| formula | space group | system | theory | remark | result |
|---|---|---|---|---|---|
| Ge4Se3Te | Pm | +0.8% uniaxial strain along [010] | evGW@r2SCAN | - | calculated band gap Eg 1.0 eV |
| Al3As6Ga2In | P3m1 | - | GGA-PBEsol | doubtful: the gap is so narrow that the bands may be inverted | harmonic average of the effective mass of holes over crystal directions 0.146 m_0 |
| Ba2CoO2S2Zn | P3m1 | - | GGA-PBEsol | - | formation energy from the elements -1.6 eV/atom |
| Sb2As2Te3 | Pm | - | LDA | - | mean density of states in a window of roughly ±0.4 eV centred on EF 0.174 states/eV per atom |
| LaAgPb2Al | I-4m2 | - | r²SCAN | - | calculated band gap Eg 0.0 eV |
| MgPb4S2Se3 | R-3m | - | optB88-vdW | - | volume per atom 28 Å^3/atom |
| AuCoO2 | P63/mmc | [0001] axis strained uniaxially by -2.25% | HSE | - | calculated band gap Eg 1.4 eV |
| GaInO4Zn | R3m | under biaxial strain of +1.5% in the (10-10) plane | PBEsol+D3 | - | harmonic average of the effective mass of holes over crystal directions 1.081 m_0 |
| Zr4TiTaN6 | Amm2 | - | WC | - | mean density of states in a window of roughly ±0.4 eV centred on EF 0.341 states/eV per atom |
| Mn4NbV3 | Pmmm | - | GGA-PBEsol | - | volume per atom 12 Å^3/atom |
| WS2 | - | sheet, +1% biaxial strain in its plane | GGA-PBEsol | - | E_vac − E_VBM 5.8 eV |
| Co8Pt | I4/mmm | using the Co8Ni cell parameters | HSE | - | mean density of states in a window of roughly ±0.2 eV centred on EF 0.397 states/eV per atom; spin polarisation near the Fermi level -51.90 %; maximum local spin moment 2.059 Bohr magnetons |